Calculated properties

| compound | space group | system | theory | remark | highest-frequency Γ mode without LO–TO splitting [1/cm] |
|---|---|---|---|---|---|
| tetragonal TaPt6Al | #123 | - | EAM (force field) | without LO-TO splitting | 261 |
| trigonal MgLaCu2Zn2 | #164 | - | DFT (PBEsol) | without LO-TO splitting | 248 |
| orthorhombic V3C2N | #71 | - | MACE-MPA-0 (machine-learned potential) | without LO-TO splitting | 672 |
| rhombohedral AuAgCl6 | #148 | -0.5% biaxial strain in the (0001) plane | DFT (PBEsol) | without LO-TO splitting | 308 |
| LaNiAl | C2/m | - | DFT (PBEsol) | without LO-TO splitting | 316 |
| tetragonal ZrTiNi2Ge4 | #99 | at 10 GPa | MACE-MPA-0 (machine-learned potential) | without LO-TO splitting | 295 |
| monoclinic CdZn3S3Te | #8 | - | HSE06 hybrid DFT | without LO-TO splitting | 301 |
| trigonal Cs6OS2 | #164 | - | DFT (PBEsol) | without LO-TO splitting | 242 |